1. orthorhombic SrTl2O4 [#62]: r2SCAN average volume of thallium atoms by Bader partitioning 15.9 Å3, average volume of strontium atoms by Bader partitioning 16.0 Å3, average volume of oxygen atoms by Bader partitioning 13.5 Å3